First-principles data

LaAgPb (space group P63mc) by DFT (LDA) (remark: doubtful: it includes the strain energy of another functional's geometry) => energy of formation -0.5 eV/atom
KAgPCl6 (space group C2) by PET-MAD-S 1.6 (machine-learned potential) => lowest optical phonon at the zone centre (negative if imaginary) 22.22 cm⁻¹
AlPdGa (space group P-6m2) by WC => calculated band gap 0.0 eV
NiInO2 (space group #12) by DFT (PBEsol) (remark: doubtful: two programs disagree under PBEsol) => largest spin moment on one atom 0.681 μB
VCsOBrCl3 (space group #1), -2% equibiaxial strain in (100) by DFT (r2SCAN) (remark: doubtful) => static permittivity 6
LiNa7S4 (space group #6) by DFT (PBEsol) => mean electron mass 0.26 m_e
Ti2S2SeTe (space group P3m1) by rVV10 => elastic constant C33 48.45 GPa, elastic constant C44 12.34 GPa, Poisson's ratio (Hill average) 0.253
Ga6InP5As2 (space group #160) by DFT (r2SCAN) => calculated band gap 0.9 eV
GaLiSeS (space group #24), -1.5% equibiaxial strain in (001) by DFT (PBEsol) => lowest optical phonon at the zone centre (negative if imaginary) 81.28 cm⁻¹, mean electronic relative permittivity 5.595, long-wavelength refractive index (mean over directions) 2.365
RbPdO6Br (space group P312) by DFT (PBEsol) => static permittivity 9
W2NbSi6 (space group #21) by DFT (LDA) => density of states within about 0.2 eV of the Fermi level 0.251 states/eV per atom
Sn2Ge2STe3 (space group #160) by DFT (PBEsol) => energy of formation -0.2 eV/atom